Relaxed structures from a DFT study of these cases:
- an O dangling bond (backed by one Si) with added F near the interface of SiO2 on Si(001) (model 2)
- an O dangling bond (backed by one Si) near the interface of SiO2 on Si(001) (model 2)

They can include metastable forms and reference structures, such as a clean host or a free molecule. Learned potentials proposed many of the starting structures, and made any amorphous part.

A periodic cell (FH5O84Si167), relaxed in r2SCAN:
257
Lattice="12.1738 0 0 0 12.1738 0 0.0833 -0.0539 29.9199" pbc="T T T"
H 12.156 8.027 0.014
Si 9.105 6.92 0.222
Si 7.059 10.729 0.524
Si 4.051 5.21 0.598
O 7.869 7.866 0.703
Si 0.922 0.363 0.876
O 8.66 5.499 0.868
H 3.517 1.195 1.018
O 3.757 6.741 1.034
Si 11.198 7.688 1.086
O 2.027 11.361 1.149
Si 4.892 1.74 1.156
Si 9.955 2.903 1.219
Si 10.902 11.609 1.291
Si 12.069 3.943 1.352
Si 7.314 8.811 1.939
O 2.954 9.05 1.898
Si 6.122 0.03 2.181
Si 8.671 4.569 2.228
Si 4.672 3.724 2.324
Si 1.125 2.248 2.366
Si 3.503 7.591 2.405
Si 12.052 5.997 2.473
Si 11.004 9.597 2.455
Si 2.496 10.517 2.469
Si 9.866 1.049 2.563
Si 6.67 4.259 3.507
Si 5.562 7.961 3.485
Si 9.03 9.15 3.616
Si 4.34 11.464 3.603
Si 7.866 0.598 3.668
Si 2.946 2.965 3.699
Si 1.777 6.627 3.724
Si 10.237 5.418 3.815
Si 0.62 10.185 3.843
Si 11.606 1.759 3.918
Si 6.094 6.097 4.894
Si 3.671 1.124 4.983
Si 7.272 2.459 4.974
Si 9.621 7.312 5.046
Si 4.918 9.675 5.003
Si 8.465 10.939 5.033
Si 2.376 4.797 5.069
Si 10.938 3.624 5.169
Si 1.202 8.389 5.178
Si 0.029 12.059 5.16
Si 4.27 5.45 6.322
Si 1.884 0.529 6.427
Si 5.473 1.8 6.357
Si 9.075 3.003 6.426
Si 7.831 6.666 6.399
Si 11.479 7.853 6.44
Si 3.087 9.062 6.403
Si 6.679 10.305 6.411
Si 10.307 11.501 6.419
Si 0.591 4.237 6.492
Si 4.864 3.628 7.725
Si 6.085 12.149 7.737
Si 9.714 1.164 7.765
Si 1.231 2.367 7.776
Si 8.476 4.843 7.768
Si 12.123 6.058 7.825
Si 3.662 7.244 7.753
Si 7.258 8.486 7.776
Si 10.917 9.693 7.792
Si 2.472 10.887 7.78
Si 7.903 0.552 9.118
Si 11.563 1.75 9.121
Si 3.048 3.012 9.121
Si 6.668 4.222 9.134
Si 1.814 6.69 9.126
Si 5.446 7.885 9.143
Si 9.087 9.086 9.132
Si 0.605 10.305 9.118
Si 4.282 11.543 9.124
Si 10.297 5.432 9.158
Si 3.655 1.177 10.494
Si 7.274 2.362 10.47
Si 10.929 3.574 10.468
Si 2.427 4.852 10.461
Si 6.082 6.072 10.487
Si 9.711 7.288 10.497
Si 1.212 8.512 10.512
Si 4.86 9.731 10.498
Si 8.513 10.916 10.497
Si 12.18 12.107 10.513
Si 9.103 2.938 11.818
Si 0.587 4.23 11.792
Si 4.255 5.462 11.825
Si 1.847 0.542 11.876
Si 5.47 1.77 11.871
Si 7.895 6.708 11.859
Si 11.531 7.917 11.857
Si 3.032 9.166 11.872
Si 6.684 10.344 11.851
Si 10.35 11.478 11.875
Si 1.242 2.421 13.137
Si 8.491 4.806 13.096
Si 12.114 6.053 13.135
Si 3.675 7.319 13.15
Si 9.7 1.114 13.212
Si 4.891 3.638 13.178
Si 7.34 8.579 13.229
Si 10.97 9.699 13.329
Si 6.022 12.107 13.268
Si 2.42 10.925 13.356
Si 11.592 1.775 14.444
Si 1.789 6.726 14.389
Si 3.072 3.021 14.503
Si 6.728 4.256 14.527
Si 10.262 5.415 14.467
Si 5.505 7.944 14.521
Si 7.858 0.504 14.601
Si 9.127 9.147 14.712
Si 0.588 10.327 14.774
Si 4.258 11.486 14.757
Si 2.539 4.968 15.693
Si 7.392 2.439 15.848
Si 10.972 3.585 15.765
Si 6.342 6.187 15.824
Si 9.393 7.095 15.883
Si 12.143 0.131 16.016
Si 3.664 1.272 15.967
Si 1.146 8.333 15.99
Si 4.851 9.556 16.127
Si 8.482 10.973 16.157
O 7.858 6.635 16.445
Si 0.608 4.463 16.943
Si 4.213 6.019 17.04
Si 10.091 0.275 17.238
Si 5.564 1.988 17.201
Si 9.351 2.599 17.169
Si 11.475 7.265 17.15
Si 1.792 0.89 17.343
Si 3.202 8.211 17.307
Si 6.747 9.948 17.546
O 12.117 5.827 17.603
O 5.309 3.321 18.101
O 6.048 0.844 18.239
H 2.158 11.926 18.224
Si 1.457 2.98 18.503
O 9.155 3.379 18.626
O 11.324 8.038 18.565
Si 4.259 4.393 18.714
O 2.992 8.521 18.914
O 2.88 3.593 19.045
Si 6.03 11.607 19.012
O 9.925 10.169 19.148
Si 7.267 8.396 19.363
Si 10.484 11.669 19.394
O 6.249 7.115 19.488
O 8.825 7.87 19.47
Si 10.242 8.655 19.57
O 4.53 11.385 19.598
O 0.456 2.908 19.776
O 12.057 11.717 19.843
O 4.86 4.939 20.114
Si 8.909 3.222 20.222
O 7.059 11.706 20.267
O 7.887 1.999 20.474
Si 2.948 8.348 20.527
H 7.011 9.207 20.576
O 9.638 0.073 20.654
Si 5.382 6.368 20.659
O 2.334 0.056 20.774
O 8.27 4.535 20.93
Si 8.112 0.492 21.019
O 10.304 2.879 20.961
O 4.083 7.283 21.016
O 1.451 7.946 20.991
O 10.98 8.718 20.998
Si 3.663 11.303 20.955
Si 11.889 2.752 21.193
O 3.268 9.765 21.22
Si 0.76 12.123 21.156
O 0.173 1.318 21.784
O 11.69 6.417 21.811
Si 12.193 7.953 21.751
O 6.339 6.015 21.929
O 4.565 11.789 22.197
O 0.126 3.874 22.263
Si 7.415 4.843 22.286
O 0.682 10.969 22.257
H 7.927 0.4 22.469
O 6.711 3.46 22.773
Si 12.054 5.315 22.921
O 0.098 8.672 23.216
O 8.37 5.32 23.513
O 1.26 5.81 23.586
Si 12.235 10.263 23.553
Si 4.617 0.096 23.732
O 5.035 1.649 23.712
O 10.742 10.86 23.763
Si 6.18 2.703 24.103
O 10.93 5.327 24.068
O 3.142 12.07 24.372
Si 9.487 4.894 24.614
O 5.697 11.457 24.603
O 8.23 10.806 24.703
O 9.552 3.286 24.804
O 0.983 10.592 24.85
O 7.365 1.907 24.886
O 6.423 8.96 24.873
O 3.354 5.399 24.969
O 5.777 6.41 24.97
Si 9.756 11.216 24.997
O 5.525 3.817 25.056
Si 1.772 5.623 25.088
O 9.733 0.652 25.253
Si 6.77 10.484 25.292
Si 8.865 2.004 25.503
Si 4.845 5.194 25.497
Si 2.376 11.162 25.462
O 1.089 4.247 25.674
Si 6.138 7.716 25.848
O 1.394 6.952 25.939
O 3.337 9.934 25.889
O 9.234 5.633 26.035
O 10.302 10.268 26.186
O 2.999 2.789 26.587
O 7.441 7.428 26.764
O 4.878 8.041 26.806
O 2.083 12.027 26.791
O 6.733 10.581 26.927
Si 1.42 3.303 26.957
O 0.516 1.933 27.084
O 8.803 2.282 27.095
O 4.805 5.243 27.111
Si 3.792 9.146 27.232
Si 8.337 6.18 27.267
Si 1.184 7.611 27.411
O 12.115 8.685 27.414
Si 11.175 10.025 27.514
Si 0.897 0.45 27.708
F 3.235 2.065 27.83
O 7.37 4.982 27.766
O 11.973 11.429 27.75
O 2.495 8.44 27.878
O 5.696 2.991 28.033
Si 5.855 4.587 28.142
O 5.633 0.355 28.21
O 4.494 10.147 28.299
Si 5.925 10.929 28.318
O 1.059 6.316 28.392
O 9.293 0.149 28.493
O 9.235 6.683 28.52
Si 8.913 1.722 28.595
O 10.098 9.839 28.732
Si 1.462 4.773 28.778
Si 5.943 1.733 29.012
O 1.272 0.756 29.25
O 7.52 1.799 29.405
O 9.93 2.589 29.497
O 2.861 4.682 29.614
O 5.486 5.146 29.61
Si 9.423 11.095 29.581
O 0.269 4.192 29.683

A periodic cell (FH5O84Si167, charge -1, net moment 1 μB), relaxed in r2SCAN:
257
Lattice="12.1738 0 0 0 12.1738 0 0.0833 -0.0539 29.9199" pbc="T T T"
H 0.013 8.079 0.018
Si 9.104 6.934 0.183
Si 7.054 10.729 0.509
Si 4.107 5.22 0.624
O 7.879 7.862 0.729
Si 0.958 0.405 0.837
O 8.706 5.52 0.878
Si 11.2 7.719 1.05
O 3.929 6.779 1.065
O 2.027 11.373 1.138
Si 4.896 1.702 1.177
Si 9.909 2.928 1.165
Si 12.072 3.94 1.207
Si 10.923 11.667 1.307
H 3.517 1.185 1.435
Si 7.33 8.841 1.928
O 2.978 9.064 1.913
Si 6.17 0.037 2.174
Si 8.688 4.598 2.237
Si 1.137 2.296 2.33
Si 4.714 3.711 2.329
Si 12.068 5.989 2.39
Si 3.56 7.614 2.402
Si 11.005 9.621 2.431
Si 2.521 10.542 2.448
Si 9.878 1.094 2.57
Si 6.685 4.277 3.512
Si 5.596 7.992 3.524
Si 9.047 9.166 3.624
Si 4.375 11.49 3.591
Si 7.892 0.601 3.677
Si 2.965 2.99 3.679
Si 1.786 6.623 3.675
Si 10.286 5.437 3.793
Si 0.627 10.211 3.826
Si 11.632 1.81 3.895
Si 6.116 6.111 4.903
Si 3.677 1.142 4.966
Si 7.293 2.473 4.971
Si 9.65 7.321 5.031
Si 4.928 9.704 5.01
Si 8.487 10.95 5.043
Si 2.394 4.812 5.053
Si 1.216 8.389 5.137
Si 0.034 12.086 5.135
Si 10.965 3.654 5.169
Si 5.481 1.821 6.344
Si 4.279 5.472 6.317
Si 1.892 0.553 6.411
Si 9.094 3.024 6.418
Si 7.855 6.686 6.399
Si 11.497 7.871 6.43
Si 3.085 9.077 6.393
Si 6.691 10.333 6.418
Si 10.329 11.521 6.42
Si 0.613 4.266 6.491
Si 6.091 0.001 7.736
Si 4.875 3.646 7.717
Si 3.669 7.26 7.75
Si 9.728 1.185 7.76
Si 1.246 2.386 7.769
Si 8.495 4.86 7.764
Si 12.143 6.08 7.824
Si 7.272 8.504 7.773
Si 10.935 9.706 7.787
Si 2.468 10.9 7.768
Si 7.914 0.575 9.113
Si 11.576 1.772 9.115
Si 3.06 3.03 9.116
Si 6.677 4.242 9.127
Si 1.823 6.713 9.13
Si 5.452 7.908 9.138
Si 9.098 9.108 9.129
Si 0.615 10.322 9.12
Si 4.283 11.563 9.114
Si 10.308 5.455 9.155
Si 3.66 1.192 10.491
Si 7.283 2.383 10.465
Si 10.94 3.593 10.462
Si 2.438 4.866 10.458
Si 6.09 6.09 10.481
Si 9.719 7.307 10.496
Si 1.219 8.529 10.517
Si 4.863 9.751 10.494
Si 8.52 10.936 10.493
Si 12.185 12.126 10.51
Si 9.11 2.958 11.814
Si 0.593 4.247 11.787
Si 4.262 5.479 11.822
Si 6.69 10.364 11.848
Si 1.851 0.56 11.875
Si 5.479 1.784 11.867
Si 7.898 6.728 11.858
Si 11.535 7.937 11.858
Si 3.037 9.186 11.873
Si 10.355 11.498 11.873
Si 1.241 2.436 13.136
Si 8.493 4.822 13.095
Si 12.116 6.066 13.13
Si 3.681 7.334 13.148
Si 9.703 1.131 13.21
Si 4.899 3.651 13.172
Si 7.343 8.598 13.231
Si 10.97 9.717 13.328
Si 6.031 12.123 13.27
Si 2.422 10.941 13.357
Si 11.59 1.791 14.448
Si 1.788 6.741 14.381
Si 3.075 3.034 14.493
Si 6.731 4.263 14.532
Si 10.264 5.429 14.465
Si 5.505 7.961 14.522
Si 7.867 0.519 14.608
Si 9.13 9.168 14.717
Si 0.587 10.345 14.773
Si 4.264 11.495 14.755
Si 2.547 4.982 15.679
Si 10.963 3.599 15.769
Si 6.343 6.198 15.82
Si 7.399 2.448 15.862
Si 9.396 7.11 15.88
Si 12.138 0.145 16.021
Si 3.663 1.28 15.954
Si 1.143 8.345 15.981
Si 4.852 9.567 16.135
Si 8.486 10.991 16.174
O 7.861 6.644 16.433
Si 0.615 4.47 16.926
Si 4.214 6.025 17.034
Si 11.476 7.273 17.15
Si 5.556 1.988 17.199
Si 9.35 2.622 17.203
Si 10.097 0.295 17.268
Si 1.796 0.897 17.335
Si 3.193 8.21 17.301
O 12.129 5.836 17.582
Si 6.748 9.952 17.554
O 5.3 3.332 18.077
O 6.005 0.841 18.244
H 2.165 11.935 18.218
Si 1.453 2.984 18.488
O 11.318 8.028 18.567
O 9.149 3.405 18.651
Si 4.255 4.397 18.711
O 2.943 8.476 18.9
O 2.873 3.598 19.03
Si 6.01 11.601 19.02
O 9.945 10.176 19.107
Si 7.261 8.396 19.386
Si 10.497 11.667 19.424
O 6.24 7.123 19.507
O 8.823 7.886 19.466
Si 10.244 8.667 19.571
O 4.513 11.337 19.585
O 0.421 2.897 19.727
O 12.065 11.717 19.876
O 4.861 4.938 20.1
Si 8.9 3.228 20.259
O 7.051 11.703 20.257
O 7.904 1.975 20.454
Si 2.896 8.302 20.52
H 7.012 9.222 20.587
O 9.629 0.036 20.677
Si 5.371 6.361 20.68
O 2.346 0.049 20.781
Si 8.104 0.478 21.033
O 10.31 2.882 20.97
O 8.236 4.509 20.983
O 4.053 7.261 20.996
O 1.405 7.88 20.974
O 10.982 8.761 20.988
Si 3.649 11.255 20.955
Si 0.775 -0.039 21.191
Si 11.902 2.778 21.18
O 3.186 9.733 21.18
O 0.202 1.353 21.774
O 11.575 6.439 21.805
Si 12.158 7.946 21.764
O 6.318 6.002 21.939
O 0.182 3.936 22.182
O 4.592 11.651 22.183
Si 7.339 4.787 22.342
O 0.688 11.011 22.313
H 7.905 0.385 22.478
O 6.606 3.4 22.732
Si 11.989 5.329 22.906
O 0.097 8.688 23.204
O 5.016 1.518 23.645
O 8.277 5.224 23.585
O 1.126 5.936 23.595
Si 0.07 10.267 23.599
Si 4.657 -0.039 23.729
O 10.748 10.851 23.801
O 10.83 5.199 23.99
Si 6.076 2.646 24.089
O 3.181 11.933 24.362
Si 9.431 4.785 24.648
O 5.75 11.3 24.56
O 8.244 10.539 24.662
O 7.283 1.841 24.822
O 9.491 3.18 24.845
O 6.317 8.738 24.807
O 1.002 10.554 24.894
O 5.427 3.726 25.026
Si 9.7 11.128 25.014
Si 1.614 5.813 25.128
O 3.204 5.756 25.065
O 5.59 6.118 25.067
Si 6.76 10.23 25.235
O 9.565 0.55 25.282
Si 8.73 1.926 25.53
Si 2.437 11.056 25.492
Si 4.441 4.863 25.684
O 0.93 4.472 25.765
Si 6.027 7.454 25.79
O 1.155 7.157 25.933
O 3.375 9.806 25.878
O 9.271 5.536 26.07
O 3.305 3.525 26.179
O 10.314 10.267 26.231
O 7.42 7.313 26.647
Si 1.829 3.504 26.776
O 2.23 11.901 26.849
O 4.907 7.945 26.862
O 6.769 10.352 26.872
O 1.045 2.034 26.951
O 8.597 2.221 27.107
Si 8.323 6.133 27.244
Si 3.837 9.05 27.245
O 4.781 5.267 27.252
Si 1.157 7.689 27.458
Si 11.25 10.196 27.533
Si 1.088 0.552 27.64
O 12.19 8.866 27.56
O 12.001 11.651 27.624
O 7.406 4.958 27.847
O 5.752 2.978 27.935
O 2.529 8.411 27.927
O 5.784 0.233 28.024
Si 5.875 4.545 28.158
Si 5.973 10.836 28.218
O 4.539 10.071 28.303
O 1.055 6.359 28.404
O 9.211 6.724 28.493
O 9.182 0.205 28.568
F 3.854 1.614 28.555
Si 8.598 1.732 28.64
Si 1.558 4.807 28.711
Si 5.513 1.646 28.836
O 10.197 9.984 28.778
O 1.287 0.813 29.233
O 7.214 1.722 29.431
O 9.65 2.642 29.502
O 0.324 4.141 29.555
Si 9.412 11.161 29.611
O 5.548 5.037 29.68
O 2.831 4.784 29.76

A periodic cell (FH5O84Si167), relaxed in HSE06:
257
Lattice="12.1738 0 0 0 12.1738 0 0.0833 -0.0539 29.9199" pbc="T T T"
H 12.131 8.19 0.1
Si 9.081 6.965 0.224
Si 7.031 10.734 0.555
Si 4.091 5.231 0.661
O 7.85 7.907 0.716
Si 0.908 0.385 0.864
O 8.655 5.558 0.9
H 3.52 1.224 1.114
Si 10.064 3 1.111
O 3.846 6.774 1.077
Si 11.166 7.758 1.125
Si 4.906 1.752 1.213
O 2.034 11.417 1.176
Si 0.018 4.097 1.26
Si 10.898 11.62 1.313
O 2.978 9.087 1.905
Si 7.313 8.838 1.969
Si 6.14 0.047 2.216
Si 8.739 4.595 2.225
Si 1.125 2.326 2.319
Si 4.727 3.745 2.367
Si 3.534 7.637 2.425
Si 9.913 1.145 2.506
Si 12.048 6.069 2.496
Si 10.988 9.639 2.514
Si 2.511 10.55 2.475
Si 6.732 4.274 3.524
Si 5.58 7.998 3.518
Si 7.917 0.658 3.645
Si 4.354 11.489 3.623
Si 2.956 2.994 3.688
Si 1.794 6.672 3.725
Si 9.02 9.183 3.651
Si 10.26 5.458 3.834
Si 11.639 1.81 3.893
Si 0.638 10.214 3.855
Si 6.126 6.119 4.897
Si 3.677 1.155 4.981
Si 7.302 2.482 4.988
Si 4.935 9.709 5.026
Si 8.485 10.996 5.031
Si 2.39 4.827 5.058
Si 9.629 7.344 5.062
Si 0.046 12.103 5.143
Si 10.964 3.655 5.167
Si 1.222 8.422 5.19
Si 4.29 5.472 6.31
Si 1.894 0.56 6.424
Si 5.485 1.828 6.35
Si 9.104 3.03 6.428
Si 7.846 6.695 6.412
Si 11.495 7.88 6.443
Si 3.104 9.089 6.415
Si 6.7 10.355 6.412
Si 10.331 11.536 6.411
Si 0.613 4.267 6.49
Si 6.093 0.011 7.739
Si 4.88 3.655 7.717
Si 3.681 7.264 7.748
Si 9.735 1.191 7.763
Si 1.248 2.395 7.772
Si 8.495 4.867 7.768
Si 12.14 6.084 7.823
Si 7.275 8.525 7.771
Si 10.933 9.724 7.785
Si 2.481 10.917 7.778
Si 7.919 0.579 9.109
Si 11.583 1.774 9.115
Si 3.066 3.035 9.114
Si 6.685 4.243 9.126
Si 1.832 6.71 9.12
Si 5.462 7.912 9.133
Si 9.105 9.113 9.125
Si 0.619 10.328 9.113
Si 4.291 11.571 9.119
Si 10.315 5.455 9.154
Si 3.667 1.201 10.489
Si 7.287 2.383 10.461
Si 10.943 3.593 10.459
Si 2.442 4.871 10.453
Si 6.099 6.095 10.473
Si 9.725 7.311 10.487
Si 1.225 8.531 10.502
Si 4.869 9.755 10.485
Si 8.526 10.941 10.485
Si 12.194 12.13 10.505
Si 9.117 2.952 11.804
Si 0.601 4.246 11.778
Si 4.274 5.48 11.809
Si 7.91 6.725 11.847
Si 11.544 7.935 11.846
Si 6.695 10.366 11.834
Si 1.858 0.561 11.866
Si 5.485 1.786 11.861
Si 3.044 9.185 11.857
Si 10.363 11.497 11.862
Si 1.248 2.438 13.124
Si 8.501 4.815 13.078
Si 12.123 6.065 13.117
Si 3.69 7.335 13.128
Si 9.711 1.128 13.199
Si 4.907 3.654 13.162
Si 7.351 8.599 13.206
Si 10.982 9.718 13.313
Si 2.431 10.941 13.338
Si 6.034 12.122 13.255
Si 11.599 1.789 14.432
Si 10.272 5.415 14.446
Si 1.802 6.737 14.36
Si 3.083 3.035 14.477
Si 6.745 4.258 14.514
Si 5.518 7.959 14.496
Si 7.873 0.51 14.586
Si 9.134 9.163 14.687
Si 4.267 11.495 14.738
Si 0.602 10.342 14.754
Si 2.548 4.98 15.663
Si 7.403 2.433 15.839
Si 10.973 3.59 15.759
Si 6.36 6.2 15.788
Si 9.402 7.106 15.841
Si 3.666 1.283 15.938
Si 12.155 0.144 15.997
Si 1.16 8.342 15.956
Si 4.86 9.564 16.104
Si 8.488 10.979 16.142
O 7.872 6.65 16.406
Si 0.615 4.481 16.918
Si 4.23 6.031 16.994
Si 11.484 7.279 17.099
Si 10.107 0.27 17.222
Si 5.561 1.985 17.177
Si 9.355 2.594 17.169
Si 1.796 0.922 17.322
Si 3.211 8.211 17.271
Si 6.745 9.964 17.532
O 12.117 5.845 17.559
O 5.317 3.34 18.041
O 5.998 0.85 18.243
H 2.166 11.976 18.222
Si 1.469 3.012 18.484
O 11.328 8.06 18.505
O 9.14 3.355 18.632
Si 4.277 4.408 18.668
O 2.997 8.488 18.881
O 2.9 3.617 19.001
Si 6.019 11.613 19.012
O 9.94 10.16 19.148
Si 7.283 8.406 19.345
O 8.834 7.861 19.414
Si 10.503 11.656 19.379
O 6.26 7.137 19.498
Si 10.251 8.638 19.533
O 4.54 11.368 19.633
O 0.497 2.945 19.777
O 12.07 11.703 19.839
O 4.888 4.94 20.065
Si 8.922 3.208 20.234
O 7.071 11.708 20.243
O 7.915 1.982 20.509
Si 2.943 8.307 20.491
O 9.655 0.063 20.631
Si 5.391 6.359 20.642
H 7.067 9.227 20.556
O 2.332 0.011 20.802
O 10.339 2.896 20.938
O 1.448 7.893 20.946
Si 8.132 0.465 21.014
O 8.267 4.496 20.971
O 4.078 7.252 20.991
O 10.982 8.645 20.961
Si 3.656 11.256 20.974
Si 11.921 2.764 21.183
O 3.244 9.719 21.193
Si 0.754 12.108 21.163
Si 12.201 7.904 21.72
O 0.191 1.323 21.756
O 11.719 6.37 21.822
O 6.327 5.983 21.919
O 4.536 11.693 22.245
O 0.153 3.855 22.284
Si 7.36 4.781 22.298
O 0.619 10.985 22.285
H 7.954 0.328 22.461
O 6.604 3.411 22.739
Si 12.023 5.279 22.955
O 0.11 8.636 23.171
O 8.266 5.206 23.579
Si 12.212 10.21 23.557
O 4.981 1.569 23.729
O 1.163 5.785 23.731
Si 4.601 0.008 23.775
O 10.708 10.748 23.819
O 10.829 5.266 24.022
Si 6.117 2.645 24.082
O 3.152 11.942 24.454
Si 9.43 4.8 24.636
O 5.714 11.403 24.63
O 7.331 1.87 24.834
O 9.543 3.193 24.825
O 0.975 10.494 24.849
O 8.2 10.631 24.779
O 6.297 8.883 24.941
O 5.466 3.745 25.049
O 5.597 6.352 24.971
Si 9.714 11.094 25.046
O 3.227 5.213 25.088
Si 1.647 5.419 25.209
O 9.645 0.537 25.253
Si 6.719 10.385 25.351
Si 8.814 1.914 25.487
Si 4.751 5.088 25.529
Si 2.376 10.991 25.495
O 0.945 3.983 25.597
Si 6.035 7.609 25.882
O 3.299 9.731 25.902
O 9.216 5.532 26.068
O 1.25 6.612 26.223
O 10.283 10.174 26.246
O 2.855 2.629 26.547
O 7.38 7.293 26.718
Si 1.224 2.953 26.8
O 0.404 1.556 26.877
O 4.84 7.914 26.926
O 2.096 11.773 26.875
O 6.664 10.519 26.98
O 8.723 2.18 27.075
O 4.8 5.143 27.136
Si 8.306 6.1 27.282
Si 3.725 9.007 27.294
O 12.004 8.496 27.508
Si 1.08 7.437 27.609
Si 11.104 9.858 27.589
Si 0.867 0.213 27.711
F 3.198 1.91 27.719
O 7.367 4.897 27.811
O 2.417 8.303 27.929
O 11.987 11.185 27.866
O 5.676 2.919 28.087
O 1.024 3.732 28.167
Si 5.846 4.513 28.176
O 5.549 0.281 28.287
O 4.421 10.053 28.328
Si 5.844 10.855 28.366
O 9.352 0.126 28.526
O 9.179 6.678 28.524
Si 8.895 1.676 28.586
O 0.912 6.299 28.764
O 10.001 9.762 28.791
Si 5.924 1.66 29.059
O 1.206 0.708 29.21
Si 1.284 4.807 29.333
O 7.512 1.691 29.412
O 9.892 2.636 29.42
O 5.484 5.109 29.627
Si 9.403 11.071 29.618
O 2.86 4.717 29.744
